r2SCAN+rVV10 with HSE06 band edges run on MgCd4Se5 in I-4, selenium interstitial finished: (2+/+) defect level above the top of the valence band = 0.06 eV, (2+/+) defect level below the bottom of the conduction band = 1.88 eV, (+/0) defect level above the top of the valence band = 0.35 eV, (+/0) defect level below the bottom of the conduction band = 1.59 eV
HSE06 run on C15H13F in Cc, oxygen substitutional on fluorine finished: (0/-) defect level above the top of the valence band = 2.54 eV, (0/-) defect level below the bottom of the conduction band = 1.68 eV
HSE06 run on sodium gallate in Pna2_1, ytterbium substitutional on sodium (remark: further charges may be stable) finished: (2+/+) defect level above the top of the valence band = 3.08 eV, (2+/+) defect level below the bottom of the conduction band = 1.58 eV
DD-RSH-CAM run on rhombohedral YOF in R-3m, O vacancy (remark: further charges may be stable) finished: (-/2-) defect level above the top of the valence band = 7.64 eV, (-/2-) defect level below the bottom of the conduction band = 0.90 eV
HSE06 run on calcium fluoride in Pnma, sulfur substitutional on fluorine, crystallographic site 4c, frac. coords. [0.48, 0.25, 0.84] (remark: further charges may be stable) finished: (3+/2+) defect level above the top of the valence band = 2.58 eV, (3+/2+) defect level below the bottom of the conduction band = 7.44 eV, (2+/+) defect level above the top of the valence band = 2.58 eV, (2+/+) defect level below the bottom of the conduction band = 7.44 eV, (+/0) defect level above the top of the valence band = 3.61 eV, (+/0) defect level below the bottom of the conduction band = 6.41 eV
HSE06 run on Ge2ON2 in Cmc2_1, nitrogen-on-germanium antisite defect finished: (+/0) defect level above the top of the valence band = 2.28 eV, (+/0) defect level below the bottom of the conduction band = 2.15 eV, (0/-) defect level above the top of the valence band = 2.70 eV, (0/-) defect level below the bottom of the conduction band = 1.73 eV, (-/2-) defect level above the top of the valence band = 3.80 eV, (-/2-) defect level below the bottom of the conduction band = 0.64 eV
r2SCAN+rVV10 with HSE06 band edges run on 1T-SnSeS, terbium substitutional on tin (remark: further charges may be stable; 4f levels left out) finished: (0/-) defect level above the top of the valence band = 0.63 eV, (0/-) defect level below the bottom of the conduction band = 0.99 eV
HSE06 run on RbTmO2 in R-3m, hydrogen at an interstitial site (remark: 4f levels left out) finished: (+/-) defect level above the top of the valence band = 3.71 eV, (+/-) defect level below the bottom of the conduction band = 1.45 eV